Computed values

Rh2O3 (R-3c)
functional: r2SCAN
min. optical phonon freq.: 200 cm^-1
negative-permittivity bandwidth in the 770–1250 cm⁻¹ range: 0 cm^-1

ilmenite-type MgGeO3 (R-3)
functional: r2SCAN
electronic contribution to the dielectric constant: 3.38
lowest zone-centre optical mode frequency: 204 cm^-1
maximum zone-center phonon frequency with LO-TO splitting: 758 cm^-1
frequency of the softest polar mode: 310 cm^-1
static birefringence: 0

LiZn2InS4 (I-42m), (110) surface
functional: r²SCAN+rVV10
surface energy σ: 0.68 J/m²

PbGe(BO3)2 (R-3)
functional: r2SCAN
calculated density: 5.98 g/cc
decomposition energy (negative if stable): 26 meV atom⁻¹
atomisation energy per atom: 5.73 eV atom⁻¹

Ba3Sn5 (Cmcm)
functional: Ziman's formula (on r²SCAN's electron-phonon coupling, with PBEsol's spin-orbit correction)
phonon-limited TCR at 300 K (r2SCAN, including any SOC correction): 0.342 % per K

Rb2SeCl6 (Fm-3m)
functional: r2SCAN
net spin moment: 0.00 μB per atom

EuIr4In2Ge4 (I-42m), temperature: 300, mass of: Eu, mass: 24.0
functional: Boltzmann equation in r²SCAN, with Eu's mass set to 24
remark: without scattering by electrons or spins
b-axis lattice thermal conductivity at 300 K (BTE, r2SCAN) with the atomic mass of one element changed: 3.78 W/m·K
r²SCAN Boltzmann transport lattice thermal conductivity κ_lat along c at 300 K with an artificial mass for one element: 4.60 W/m·K

Cd2TeS (P3m1)
functional: HSE06
calculated E_gap: 0.89 eV

Hf2TiO6 (Pbcn)
functional: r2SCAN
compression modulus: 170 GPa

Ag2MgGeS4 (Pc), temperature: 900, bands: hse06, carriers: electrons, doping: 19
functional: strained cells' levels (r²SCAN, without spin-orbit coupling)
electron DP constant: 4.4 eV

CaPdIn4 (Pmma), spin-orbit: if heavy
functional: linear response in r²SCAN
λe-ph: 0.42

La2Sc2Si2O (I4/mmm)
functional: r2SCAN
mean atomic volume: 21.7 Å3/atom

(100) Ca7Tl2AlO2 surface (Cmmm)
functional: r²SCAN+rVV10
surface energy σ: 0.89 J/m²

antiperovskite Ce3AlN (Pm-3m), (110) surface
functional: r2SCAN
electron work function: 2.38 eV

KSn4Se8 (R-3m)
functional: r²SCAN+rVV10
enthalpy of formation: -0.56 eV atom⁻¹

NaLi2Pb3 (P6/mmm)
functional: r2SCAN
net spin moment: 0.00 μB per atom